First-principles data

formula; symmetry; functional; result
Cu2Te2O5Cl2; P-4; r2SCAN meta-GGA; magnitude of the Cu spin magnetic moment with spin-orbit coupling 0.64 μB
Cr2Ba3SbO9; Ama2, no. 40; r2SCAN+U; "magnitude of the Cr spin magnetic moment with spin-orbit coupling 2.11 μB; net spin moment with SOC 5.00 μB per formula unit"
Os2K3RbO6; P-3, no. 147; r2SCAN meta-GGA; "magnitude of the Os spin magnetic moment with spin-orbit coupling 0.69 μB; magnitude of the O spin magnetic moment with spin-orbit coupling 0.18 μB"
Nb2Ti4Hf; R-3m, no. 166; r2SCAN meta-GGA; magnitude of the Nb spin magnetic moment with spin-orbit coupling 0.29 μB